Simulation summary

trigonal Mn2Co3Ge (P-3m1), antimony on the germanium site, 1 out of 6 | PBEsol | lattice constant a: 4.010 Å | lattice constant c: 9.850 Å | mean distance from the doped site to its 8 nearest neighbours: 2.517 Å | change in volume per atom: 1.720 %
tetragonal HfPd2In (P4/mmm), (001) biaxial strain ε_∥ = +1.6%, ordered-cell indexing | PBEsol | lattice constant a: 3.401 Å | lattice constant c: 6.211 Å
Nb3W4 (R-3m) | r2SCAN | lattice constant a: 4.546 Å | lattice constant c: 19.53 Å
trigonal Cd3Hg2Zn3S8 (P3m1) | PBEsol | lattice constant a: 3.986 Å | lattice constant c: 26.42 Å
CdI2-type HfTe2, cadmium on the hafnium site, 1 out of 9 | r2SCAN+D3(BJ) | lattice constant a: 3.986 Å | lattice constant c: 6.694 Å | mean distance from the doped site to its 6 nearest neighbours: 2.982 Å | change in volume per atom: -0.363 %
rhombohedral Au6Cu7 (R-3m) | r2SCAN | lattice constant a: 4.951 Å | lattice constant c: 26.29 Å
RhCu2Al3 (P-3m1) | r2SCAN | lattice constant a: 4.184 Å | lattice constant c: 5.159 Å | density: 6.600 g/cm³ | mean distance to the nearest neighbour: 2.549 Å | shortest distance between two atoms: 2.535 Å
Ir3Rh2 (I4/mmm) | r2SCAN | lattice constant a: 2.704 Å | lattice constant c: 19.16 Å | density: 18.55 g/cm³ | mean distance to the nearest neighbour: 2.694 Å | shortest distance between two atoms: 2.686 Å